First-principles data

calcium yttrium hafnium selenide (CaY2HfSe6) [C2/m]; r2SCAN+rVV10; Se vacancy formation energy E_vac at the surface: 4.35 eV
MgGa2Hf2Se8 [P-3m1], element: Se; r2SCAN+rVV10; Se vacancy formation energy E_vac at the surface: 4.00 eV
yttrium thorium tin selenide (Y2Th4SnSe12) [Pm]; r2SCAN+rVV10; Se vacancy formation energy E_vac at the surface: 2.51 eV
scandium gallium hafnium selenide (ScGaHfSe4) [P21/m], element: Se; r2SCAN+rVV10; Se vacancy formation energy E_vac at the surface: 4.07 eV